Computed values

NaNpP2O7 [No. 5] by r²SCAN+U => nearest neighbours (P–O) 1.52 Å, nearest neighbours (Np–O) 2.34 Å, nearest neighbours (Na–O) 2.39 Å
CsU2O6 [No. 74] by r²SCAN+U => mean Bader charge (Cs) 0.93 e, mean Bader charge (U) 2.97 e, mean Bader charge (O) -1.14 e
RbPa(PO4)2 [No. 147] by r2SCAN => mean Bader basin volume (Rb) 28.9 Å³, mean Bader basin volume (Pa) 15.8 Å³, mean Bader basin volume (P) 3.0 Å³, mean Bader basin volume (O) 18.2 Å³
CrGe [No. 38] by r2SCAN => shear modulus 71.7 GPa, Young's modulus 167 GPa, Poisson ratio 0.16, density 6.39 g/cm³, hydrostatic bulk modulus 81.5 GPa, universal anisotropy index 0.12